| Crystal | Case | Functional | Remark | Peak electron-impact total ionization cross section (TICS) [Å²] | Electron energy at the ionization cross section maximum [eV] |
|---|---|---|---|---|---|
| gaseous AsF2Br | name: bromodifluoroarsine | binary-encounter-Bethe (BEB) theory on Hartree-Fock orbitals with an ωB97M-V threshold | not checked against measurements | 8.29 | 82 |
| gaseous MgCl(OH) | name: chloro(hydroxo)magnesium | binary-encounter-Bethe (BEB) theory on Hartree-Fock orbitals with an ωB97M-V threshold | not checked against measurements | 7.75 | 69 |
| gaseous NiF3 | name: nickel trifluoride | binary-encounter-Bethe (BEB) theory on Hartree-Fock orbitals with an ωB97M-V threshold | not checked against measurements; its ionization threshold is unsure; Hartree-Fock's electronic state may differ from DFT's | 5.36 | 130 |
| gaseous SnF(dmamp) | name: (1-dimethylamino-2-methyl-2-propoxo)fluorotin | binary-encounter-Bethe (BEB) theory on Hartree-Fock orbitals with an ωB97M-V threshold | not checked against measurements | 22.6 | 80 |
| gaseous Al(CH2Ph)Cl2 | name: (benzyl)dichloroaluminium | binary-encounter-Bethe (BEB) theory on Hartree-Fock orbitals with an ωB97M-V threshold | not checked against measurements | 23.2 | 72 |
| gaseous Ru(C2H4)(CO)3 | name: tricarbonyl(ethylene)ruthenium | binary-encounter-Bethe (BEB) theory on Hartree-Fock orbitals with an ωB97M-V threshold | not checked against measurements; Hartree-Fock's electronic state may differ from DFT's | 17.7 | 86 |
| gaseous NFBr2 | name: dibromofluoroamine | binary-encounter-Bethe (BEB) theory on Hartree-Fock orbitals with an ωB97M-V threshold | not checked against measurements | 9.78 | 76 |
| gaseous AlH2(SMe) | name: dihydrido(methanethiolato)aluminium | binary-encounter-Bethe (BEB) theory on Hartree-Fock orbitals with an ωB97M-V threshold | not checked against measurements | 10.5 | 62 |
| gaseous TiCp2Cl2 | name: dichlorobis(cyclopentadienyl)titanium | binary-encounter-Bethe (BEB) theory on Hartree-Fock orbitals with an ωB97M-V threshold | not checked against measurements; Hartree-Fock's electronic state may differ from DFT's | 30.3 | 74 |
| gaseous RhClBr2 | name: dibromochlororhodium | binary-encounter-Bethe (BEB) theory on Hartree-Fock orbitals with an ωB97M-V threshold | not checked against measurements; Hartree-Fock's electronic state may differ from DFT's; a ground state's spin is unsure | 15.1 | 70 |
| gaseous Fe(dmbd)(CO)2 | name: dicarbonyl(2,3-dimethylbutadiene)iron | binary-encounter-Bethe (BEB) theory on Hartree-Fock orbitals with an ωB97M-V threshold | not checked against measurements; Hartree-Fock's electronic state may differ from DFT's; a ground state's spin is unsure | 21.5 | 86 |
| gaseous BH2(tBu) | name: (tert-butyl)borane | binary-encounter-Bethe (BEB) theory on Hartree-Fock orbitals with an ωB97M-V threshold | not checked against measurements | 13.3 | 74 |
| gaseous CuH(dmap) | name: (1-dimethylamino-2-propoxo)hydridocopper | binary-encounter-Bethe (BEB) theory on Hartree-Fock orbitals with an ωB97M-V threshold | not checked against measurements; Hartree-Fock's electronic state may differ from DFT's | 18.4 | 86 |
| gaseous Rh(hfac) | name: (hexafluoroacetylacetonato)rhodium | binary-encounter-Bethe (BEB) theory on Hartree-Fock orbitals with an ωB97M-V threshold | not checked against measurements; Hartree-Fock's electronic state may differ from DFT's; a ground state's spin is unsure | 20.4 | 106 |
| gaseous Ni(O)H | name: hydridooxonickel | binary-encounter-Bethe (BEB) theory on Hartree-Fock orbitals with an ωB97M-V threshold | not checked against measurements; Hartree-Fock's electronic state may differ from DFT's; a ground state's spin is unsure | 4.61 | 96 |
| gaseous IF3 | name: iodine trifluoride | binary-encounter-Bethe (BEB) theory on Hartree-Fock orbitals with an ωB97M-V threshold | not checked against measurements | 6.58 | 104 |